HSE06 run on one O atom replacing C in the vicinity of the SiO2/4H-SiC(11-20) interface, 2.5 Å into the 4H-SiC from interface 1 (remark: one site in one model; one charge is only metastable; this method missed its lab check) finished: transition level above valence band of 4H-SiC (+2/+1) = -0.02 eV